Simulation summary

Within r²SCAN, Ba2IrGa3 [P63/mmc] is found to have a magnitude of e²qQ/h at the Ga site of 42.3 MHz and a max. NQR freq. (Ga) of 22.5 MHz. SrRhBN [P4/nmm] was studied in r²SCAN, where its magnitude of e²qQ/h at the B site equals 2.21 MHz, its max. NQR freq. (B) equals 1.10 MHz, its electric field gradient (EFG) V_zz at nitrogen nuclei equals -1.92 ×10²¹ V/m², its asymmetry parameter η of the N EFG tensor equals 0.00, its magnitude of e²qQ/h at the N site equals 0.951 MHz and its max. NQR freq. (N) equals 0.714 MHz. Mg2Al2Se4S [P-3m1] was studied in r²SCAN+rVV10, where its magnitude of e²qQ/h at the Al site equals 8.22 MHz, its max. NQR freq. (Al) equals 2.47 MHz, its electric field gradient (EFG) V_zz at sulfur nuclei equals -2.14 ×10²¹ V/m², its asymmetry parameter η of the S EFG tensor equals 0.00, its magnitude of e²qQ/h at the S site equals 3.59 MHz and its max. NQR freq. (S) equals 1.80 MHz. Within r²SCAN, BaEu6H2Si3B6O26 [P6mm] is found to have a magnitude of e²qQ/h at the B site of 0.718 MHz and a max. NQR freq. (B) of 0.414 MHz. NaLiY2S4 [Imma] was studied in r²SCAN, where its magnitude of e²qQ/h at the Li site equals 0.0075 MHz and its max. NQR freq. (Li) equals 0.0037 MHz. HfAu4Zn2 [R-3m] was studied in r²SCAN, where its magnitude of e²qQ/h at the Zn site equals 13.2 MHz and its max. NQR freq. (Zn) equals 3.95 MHz. HfMnNi6 [P4/mmm] was studied in r²SCAN, where its magnitude of e²qQ/h at the Mn site equals 1.62 MHz and its max. NQR freq. (Mn) equals 0.485 MHz. NiZr2Se6 [C2/m] was studied in r²SCAN+rVV10, where its magnitude of e²qQ/h at the Zr site equals 15.9 MHz and its max. NQR freq. (Zr) equals 4.63 MHz. Within r²SCAN, MnCoSi2 [P4/mmm] is found to have a magnitude of e²qQ/h at the Co site of 22.2 MHz, a max. NQR freq. (Co) of 4.75 MHz, an electric field gradient (EFG) V_zz at silicon nuclei of 1.56 ×10²¹ V/m² and an asymmetry parameter η of the Si EFG tensor of 0.60. Within r²SCAN+rVV10, CaInSnBi [Pmmm] is found to have a magnitude of e²qQ/h at the In site of 117 MHz, a max. NQR freq. (In) of 19.1 MHz, an electric field gradient (EFG) V_zz at tin nuclei of 14.5 ×10²¹ V/m², an asymmetry parameter η of the Sn EFG tensor of 0.99, an electric field gradient (EFG) V_zz at bismuth nuclei of 55.0 ×10²¹ V/m² and an asymmetry parameter η of the Bi EFG tensor of 0.33. Within r²SCAN, RbCeON [R3m] is found to have a magnitude of e²qQ/h at the N site of 0.750 MHz and a max. NQR freq. (N) of 0.562 MHz. NbIrZn [Cmcm] was studied in r²SCAN, where its magnitude of e²qQ/h at the Zn site equals 25.5 MHz and its max. NQR freq. (Zn) equals 7.66 MHz.